clean (100)-oriented TiN surface, reaction MoCl5 → MoCl4* + Cl* at a full inhibitor layer of benzotriazole (bound by benzotriazole → C6H4N3* + ½ H2; 5.0 per nm²), 10 Pa gas pressure, 1.78 nm² cell by transition-state theory on optB88-vdW//r2SCAN+rVV10 (remark: not checked against measurements; from a constrained structure, not a true saddle; its electronic state is in doubt; the adsorbed precursor is ionized, so this holds only at about one per cell; the final products' energy is unknown; with estimated vibrations) → log10 of the net rate per site in s⁻¹, ignoring competing reactions (250 °C) -38.7, log10 of the net rate per site in s⁻¹, ignoring competing reactions (400 °C) -30.6, log10 of the net rate per site in s⁻¹, ignoring competing reactions (550 °C) -25.4
m-zirconium(IV) oxide, pair made of carbon replacing oxygen and an oxygen-site vacancy, most stable geometry for each charge state by r²SCAN (remark: not checked against measurements) → relaxation volume (charge -2, Fermi level at the valence band top) 8.5 Å³, relaxation volume (charge -2, Fermi level at the conduction band bottom) 8.3 Å³, slope of the formation energy with tensile biaxial strain in the (001) plane (charge -2, Fermi level at the valence band top) -139 meV/%, slope of the formation energy with tensile strain under uniaxial stress along [100] (charge -2, Fermi level at the valence band top) -134 meV/%